Simulation summary

Q: What does rev-vdW-DF2 give for a neutral O interstitial in TaMoTe4 (space group P-6m2) (24-atom cell) (remark: doubtful: the average over energy may be far from the value at the Fermi level itself, and can even change the other way)?
A: The density of states within about 0.4 eV of the Fermi energy is 0.427 states/eV per atom.

Q: What does DFT-LDA give for HfTiVN3 (space group P3m1)?
A: The density of states within about 0.4 eV of the Fermi energy is 0.525 states/eV per atom.

Q: What does optB88-vdW give for the (110) facet of Ti2CN (space group P4/mmm, no. 123) (10.7-Å-thick slab) (remark: doubtful: it includes the strain energy of another functional's geometry)?
A: The surface energy is 1.75 J m⁻².

Task: estimate the GGA-PBEsol result for the Al_Si defect in 3C-carborundum (space group F-43m, no. 216) (substitution level 1/27) (remark: doubtful: it includes the strain energy of another functional's geometry).
Answer: substitution energy E_sub 1.85 eV